Computed values

Compound & Space group & Case & Functional & Remark & Result \\
\hline
rhombohedral GaPd₂Ba & R-3m, rhombohedral & (11-20)-oriented surface, 13.1 Å thick film & DFT-HSE06 & - & work function 3.0 eV \\
pyrochlore-type Zr₂La₂O₇ & - & Lu(La) defect, sublattice concentration 1/8 & MACE-MPA-0 (machine-learned potential) & - & substitution energy 0.2 eV \\
monoclinic LiSbS & P2₁/m, monoclinic & (010)-oriented surface, 10.9 Å thick film & DFT-r2SCAN & doubtful: the cells may differ in a second way, such as a distortion that only some of them made, so their differences needn't come from the stated change & surface energy 0.5 J/m2 \\
tetragonal NiCo₂Y₃ & P4/mmm, tetragonal & (110)-oriented surface, 9.4 Å thick film & DFT-HSE06 & - & density of states within about 0.2 eV of the Fermi level 0.602 states/eV per atom; spin polarisation near the Fermi level -0.48 %; largest spin moment on one atom 1.762 μB \\